- ordered Ge$_{0.5}$Si$_{0.5}$O$_{2}$ (100) surface (P2$_{1}$, monoclinic), 4.3 Å thick film: HSE06@PBE theoretical direct gap E$_{g}$,dir 6.347 eV
- ordered Ge$_{0.25}$Si$_{0.75}$ (010) surface (P2$_{1}$/m, monoclinic), H-capped slab of thickness 5.8 Å: HSE06 theoretical direct gap E$_{g}$,dir 3.150 eV